Simulation summary

At the r²SCAN+rVV10 with HSE06 band edges level, interstitial silver in hexagonal CdS (remark: a lower state may be missing) shows a highest stable charge of 1 e and a lowest stable charge of 0.00 e.
According to rev-vdW-DF2, chd adsorbed on Mo(110) precovered with 2.9 (CH3)3CN per nm² (1.75 nm² cell, chd: 1,3-cyclohexadiene) has a shortest bond from adsorbate C to surface Mo of 2.19 Å and a longest C-C bond length within the adsorbate of 1.53 Å.
According to PBEsol on HSE06 geometries, a defect pair of a fluorine-for-oxygen substitution and a carbon-for-aluminum substitution in α-Al2O3 (charge +3, spin 1/2, about C1 symmetry, nucleus: F with 2 Al at 1.86 to 1.87 Å, part of the defect, 2.78 Å from the atom with the most spin) has a net spin on the atom (in its Voronoi cell) of 0.000 electrons.
According to DFT (r2SCAN), polar orthorhombic HfO2 (space group 29) with cation-site In at 6.25% and compensating O vacancies on 1.56% of the O sublattice (Hf30In2O63 SQS supercell, one configuration, matched to the polar phase's (111) plane at -2% biaxial strain, own lowest-energy orientation) (remark: not checked against measurements) has a shortest edge of the pseudocubic cell of 5.015 Å, a middle edge of the pseudocubic cell of 5.038 Å and a longest edge of the pseudocubic cell of 5.210 Å.
According to r²SCAN molecular dynamics, one impact of a neutral 25 eV Ar atom on silicon (111) terminated atop every surface silicon atom by hydrogen, with 5.2 hydrogen per nm² exchanged for bromine (normal incidence, impact parameter 0.73 Å to Br (2.2 Å above the top) and 0.72 Å to Si (at the top), slab at 0 K, at the instant of peak force on the projectile) (remark: one trajectory, not a mean) has a force on the projectile of 42.2 eV/Å, a distance from the projectile to the nearest Br atom of 1.64 Å, a depth of the projectile (below the host's highest atom, negative above it) of -3.45 Å and a kinetic energy of the projectile of 6.32 eV.
According to r²SCAN ΔSCF on r²SCAN+rVV10 geometries, a Mo atom (bonded to 6 F, and to O of the surface) of intact adsorbed MoF6 on pristine (010) facet of β-phase Ga2O3 (θ = 0.73 nm⁻²) (remark: not checked against measurements; the surface is metastable, as it has a lower form; partly dissociated, with a bond stretched by over 18%; at best metastable, as a reacted form is lower; a bond of the surface opens; less sure, as electrons probably drifted into a level that the hole pulls down; less sure for a transition metal in a compound) has a core-level Mo 3d5/2 binding-energy shift (relative to Mo bonded to 6 F in gaseous MoF6) of -3.94 eV and a final-state (screening) part of the Mo 3d5/2 shift (relative to Mo bonded to 6 F in gaseous MoF6) of -2.33 eV.
At the rev-vdW-DF2 level, Hf(NH2)F4 adsorbed on Hf/N-terminated HfN(100) shows a net Bader charge on the adsorbate of -0.97 e, a work function change on adsorption (one adsorbate per 1.03 nm²) of 0.88 eV and a highest harmonic wavenumber of the adsorbate of 3431 cm-1.
At the DFT (r2SCAN) level, rhenium diffusion by exchange with a vacancy in hexagonal niobium boride NbB2 (P6/mmm) (substitutional on the Nb site, paired with V_Nb) shows a Bader charge of Re (at the transition state) of 0.27 e, a magnetic moment of Re (at the transition state) of 0 μB, a relaxation volume (at the transition state) of 2.0 Å³, a shortest Re-B distance (at the transition state) of 2.18 Å and a shortest Re-Nb distance (at the transition state) of 2.59 Å.
According to HISS, a defect pair of a carbon-for-silicon substitution and an aluminum-for-silicon substitution in α-quartz SiO2 (total spin moment of 1 μB in the 0 charge state and 0 μB in the -1 charge state) has a mass-weighted displacement ΔQ between the charge states (0/-1) of 5.99 amu^½ Å and a largest displacement of an atom between the charge states (0/-1) of 0.69 Å.
According to RPBE//rev-vdW-DF2, adsorbed Ru(CO)4 on the aluminum-terminated (100) surface of RuAl already bearing 7.4 CO per square nanometer (surface cell area 1.07 nm²) (remark: the same calculation in rev-vdW-DF2 missed its lab check on clean surfaces; an adsorbed state may be short-lived; it may split as it lands) has a change in adsorption energy from the clean surface (positive if weaker) of 1.76 eV.
According to HISS, a near-interface Si vacancy, SiO2 on relaxed (001) Si0.5Ge0.5 (at a depth of 3.3 Å in the Si0.5Ge0.5 from interface 2, with 2 Ge + 2 Si as nearest neighbors) (remark: one site in one model; one charge is only metastable; a nearby site is lower; a lower state of another sort isn't counted; includes a wider rearrangement of the stack; the same calculation in HSE06 missed its lab check) has a transition level above valence band of Si0.5Ge0.5 (+1/0) of -0.05 eV.
At the RPBE level, tetragonal Ti-Al compound TiAl (P4/mmm) (L1₀ structure, shear on the (001) plane in the [100] direction, all other stress components relaxed) (remark: past the first instability in r2SCAN) shows a true shear stress (at 21% shear strain) of 14.8 GPa and a true shear stress (at 22.8% shear strain) of 14.6 GPa.
At the harmonic transition-state theory on rev-vdW-DF2 level, the reaction TaCl5* → TaCl4* + Cl* on Si-terminated TaSi2(10-12) precovered with 3.9 N(CH3)2 per nm² (1.53 nm² cell) (remark: this method missed its lab check on clean surfaces' barriers; the layer rearranges into a higher form than its reference, and a lower one may exist; the barrier may be far too high, as the top wasn't joined to the reactant; no saddle, as the path falls straight to the products; may be too fast, as any rise to the separated fragments isn't counted) shows a log10 of the forward rate constant in s⁻¹ (200 °C) of -2.1, a log10 of the forward rate constant in s⁻¹ (300 °C) of 0.2, a log10 of the forward rate constant in s⁻¹ (400 °C) of 1.8 and a log10 of the reaction probability per collision from the gas (300 °C, if the layer doesn't block it) of -11.1.
According to r²SCAN+rVV10, a single Ag adatom on 1.5% biaxially tensile-strained Al(111) has a distance to the nearest Al atom (at the easiest hop's saddle) of 2.50 Å, a height above the clean surface's outermost atom (at the easiest hop's saddle) of 1.86 Å, a Bader charge (at the easiest hop's saddle) of -0.88 e and a magnitude of its Hirshfeld spin moment (at the easiest hop's saddle) of 0.00 μB.
According to HSE06 on r²SCAN+rVV10 geometries, non-polar orthorhombic Hf0.75Zr0.25O2 (space group Pbcn) doped with 3.12 cat.% Mg and charge-balanced by oxygen vacancies on 1.56% of oxygen sites (zero pressure, one Hf23Zr8MgO63 SQS) (remark: not checked against measurements) has a highest filled level relative to the polar Pca21 phase's (aligned at the anions) of -0.33 eV and a lowest empty level relative to the polar Pca21 phase's (aligned at the anions) of -0.03 eV.
At the one-shot HSE06 on r²SCAN+rVV10 orbitals and geometries level, a substrate-free HfO2 film 6 cation layers thick, cut parallel to the (-111) plane of the monoclinic P21/c crystal (2 H2O adsorbed per face, 2 Al for Hf and 1 O vacancy per 44 Å² cell, dopants in the outermost cation layer) (remark: not checked against measurements; includes a lasting rearrangement of the host) shows a solution energy (taking up corundum and giving off monoclinic HfO2) of 0.347 eV per Al.
At the PBEsol on HSE06 geometries level, a defect pair of a nitrogen-for-oxygen substitution and a carbon-for-oxygen substitution in hafnium zirconium oxide HfZrO4 (Pc) (polar orthorhombic phase, Hf and Zr in alternate (001) planes, charge 0, spin 1/2, on the O site with 2 Hf and 2 Zr at a mean 2.19 Å and the O site with 2 Hf and 2 Zr at a mean 2.19 Å, about C1 symmetry, nucleus: Zr with 6 O at 2.01 to 2.77 Å, 1 N at 2.17 Å and 1 C at 2.20 Å, 2.2 Å from the atom with the most spin) (remark: the isotropic part lacks core polarization) shows an axial ⁹¹Zr hyperfine coupling b (A∥ = a + 2b) of -0.67 MHz.
At the DFT (PBEsol) level, polar orthorhombic (Pca21) ZrO2 with Y on 6.25% of the cation sites and Mo on 3.12% of the cation sites (stress-free, one quasi-random Zr29Y2MoO64 cell, uniform polarization reversal with the polar and spacer layers swapping roles) (remark: not checked against measurements) shows a switching barrier of 30.5 meV per formula unit, an energy of the reversed state relative to the start, with the dopants left in place of 1.2 meV per formula unit and a spontaneous polarization (half the charge switched along c) of 53.4 μC/cm².
At the G0W0@ωB97X-D3(BJ)//ωB97X-D3(BJ) level, gaseous ZnEt(tBu) (name: (tert-butyl)(ethyl)zinc) (remark: not checked against measurements) shows a binding energy of occupied level 8 (counted from the highest, with levels of like energy grouped) of 14.2 eV, a binding energy of occupied level 9 (counted from the highest, with levels of like energy grouped) of 14.7 eV, a binding energy of occupied level 10 (counted from the highest, with levels of like energy grouped) of 14.8 eV, a binding energy of occupied level 11 (counted from the highest, with levels of like energy grouped) of 14.8 eV, a binding energy of occupied level 12 (counted from the highest, with levels of like energy grouped) of 15.2 eV and a binding energy of occupied level 13 (counted from the highest, with levels of like energy grouped) of 16.1 eV.
At the r²SCAN+rVV10 level, a surface Rh atom (bonded to 9 Rh, and to Pt of the adsorbate; level with the adsorbate-free surface's top heavy atom; one of 2 alike) beside intact adsorbed Pt(MeCp)Me3 on Rh(111) (clean surface) (θ = 1.01 nm⁻²) (remark: partly dissociated, with a bond stretched by over 18%) shows a shortest bond length Rh-Rh of 2.65 Å, a longest bond length Rh-Rh of 2.72 Å and a bond length Rh-Pt (to the adsorbate) of 2.86 Å.
According to PBEsol ΔSCF on r²SCAN+rVV10 geometries, a surface Si atom (bonded to 3 N, and to O of the adsorbate; 0.3 Å above the adsorbate-free surface's top heavy atom; one of 2 alike) beside reacted acetic acid (split into C2H3O2 (on Si) and H (on N)) on bare β-Si3N4(10-10) (coverage 0.76 per nm²) (remark: its lab check passed, but had no case like this; other products may be lower) has a core-level Si 2p3/2 binding energy (from the vacuum level of the adsorbate-free surface, calibrated to one measured line) of 108.22 eV and a core-level Si 2p3/2 binding-energy shift (relative to the substrate's own line) of 0.95 eV.
At the r²SCAN+rVV10 level, Ga single atom on defective free-standing 1H-MoTe2 monolayer with one missing Mo atom (remark: this method missed its lab check; the highest hop lies on one face, not in the crossing) shows an energy relative to the free atom (at the transition state for passing through) of -1.95 eV, an energy relative to bulk Ga (at the transition state for passing through) of 1.08 eV and an energy relative to an adatom on the pristine sheet (at the transition state for passing through) of -0.57 eV.
According to hybrid DFT (HSE06), interstitial H near the interface of SiO2 on Si(001) (1.2 Å into the Si from interface 1, bonded to 2 Si at charge +1, bonded to 1 Si at charge -1) (remark: one site in one model; a metastable level; this method missed its lab check; includes rebonding) has a vertical level above valence band of Si (charge +1 to 0) of 1.18 eV, a relaxation energy after the vertical transition (charge +1 to 0) of 0.40 eV, a vertical level above valence band of Si (charge 0 to +1) of 0.13 eV, a relaxation energy after the vertical transition (charge 0 to +1) of 0.65 eV and a mass-weighted displacement ΔQ between the charge states (+1/0) of 4.6 amu^½ Å.
At the r²SCAN+rVV10//rev-vdW-DF2 level, the reaction Al(CH3)2Cl* → Al(CH3)2* + Cl* on Al-terminated Al3Ti(110) precovered with 3.6 N(CH3)2 per nm² (1.4 nm² cell) (remark: the same calculation in rev-vdW-DF2 missed its lab check on clean surfaces' barriers; an adsorbed state may be short-lived; the layer rearranges into a higher form than its reference, and a lower one may exist) shows an activation barrier from the adsorbed reactant of 0.39 eV.